Formula, Symmetry, System, Method, Result
sulvanite Cu3NbTe4, P-43m, "temperature: 600, bands: hse06, carriers: electrons, doping: 19", r2SCAN's bands fitted to HSE06's (with spin-orbit coupling), SOC-included HSE06 gap of the input bands 1.49 eV
trigonal SnPtS4(10-16) slab, P-3m1, -, r2SCAN+rVV10, surface energy γ 0.57 J m⁻²